{"formula": "amorphous In-Ga-Zn oxide (In:Ga:Zn = 1:3:6)", "case": "Zn atom (neighbours O at 1.95, 1.97, 2.00 and 2.12 Å; nearest metal Zn at 2.82 Å; 4.72 Å from the defect) at an O vacancy holding one H (charge 0; as H on metal; the missing O was bonded to 1 In, 2 Ga and 1 Zn; nearest metals Zn at 1.7 Å, Ga at 1.9 Å, Ga at 2.3 Å, In at 2.7 Å and Ga at 3.2 Å)", "xc": "LAK on r²SCAN geometries", "remark": "not checked against measurements; a learned potential made the glass; it may ionize in a larger cell; the isotropic part lacks core polarization; this form is never the stable one in HSE06", "isotropic HFCC of ⁶⁷Zn [MHz]": 29.2, "principal ⁶⁷Zn HFCC (smallest in magnitude) [MHz]": 23.6, "principal ⁶⁷Zn HFCC (middle in magnitude) [MHz]": 25.6, "largest-magnitude ⁶⁷Zn A-tensor principal component [MHz]": 38.5}